Computed values

SevenNet-0 (machine-learned potential) gives CdBaB₂O₅ [C2, No. 5] an atomic volume of 14.7 Å3/atom. DFT (PBEsol) gives CaGeF₄ [Amm2, No. 38] a cell length a of 5.403 angstrom, a length of lattice vector b of 5.484 angstrom, a lattice constant c of 5.595 angstrom, a crystallographic density Dx of 3.781 g cm⁻³ and a mean nearest-neighbour distance of 2.172 angstrom. r2SCAN+SOC gives AgLaTe [P4/nmm, No. 129] (remark: doubtful: it includes the strain energy of another functional's geometry) a formation energy from the elements of -1.04 eV atom⁻¹. HSE06 hybrid DFT predicts that ZnTi₂N [P6₃/mmc, No. 194] (-2.4% uniaxial strain parallel to [11̄00]) has a theoretical bandgap of 0.00 eV. r2SCAN+SOC predicts that TaMo3 [Immm] has an atomic volume of 16.1 Å3/atom. PET-OMAD-S (machine-learned potential) gives PbIn₂HgCl₄ [C2/m, No. 12] (remark: without LO-TO splitting) a maximum zone-center phonon frequency (no LO-TO splitting) of 196 cm⁻¹. PET-MAD-S 1.6 (machine-learned potential) gives Cd₇S₅Te₂ [R3m, No. 160] a bulk modulus B of 52 GPa. r2SCAN meta-GGA predicts that Ni₃RuSi₂ [P4mm, No. 99] has an atomic volume of 11.6 Å3/atom. r2SCAN+rVV10 predicts that Co5Al3 [Im-3m] has an atomic volume of 11.3 Å3/atom. r2SCAN meta-GGA gives NbSr₂O₄ [I4/mmm, No. 139] (+2% uniaxial strain parallel to [110]) (remark: without LO-TO splitting) a maximum zone-center phonon frequency (no LO-TO splitting) of 612 cm⁻¹. r2SCAN+D3(BJ) gives In2AlGa3P6 [P1] (remark: doubtful: it includes the strain energy of another functional's geometry) a formation energy from the elements of -0.49 eV atom⁻¹. HSE06 hybrid DFT predicts that InYAgNaI₆ [R3, No. 146] (+2% (0001) biaxial strain) has an atomic volume of 41.4 Å3/atom. WC gives SnGdN [P4/nmm, No. 129] a total magnetic moment per atom of 2.19 μB per atom. DFT (PBEsol) gives GaCdAsSe [R3m, No. 160] a lowest zone-center optical phonon frequency (negative if imaginary) of 43.07 cm⁻¹. AM05 gives ordered Cu₂ZrSe₁.₅S₁.₅ [Cm, No. 8] (remark: doubtful: it includes the strain energy of another functional's geometry) an energy relative to the composition-weighted average of Cu₂ZrS₃ and Cu₂ZrSe₃ in their C2/m forms of 8.649 meV per atom. HISS predicts that CdAg₂SiSeTe₃ [Cm, No. 8] (-3.6% (100) biaxial strain) (remark: without LO-TO splitting) has a maximum zone-center phonon frequency (no LO-TO splitting) of 420 cm⁻¹.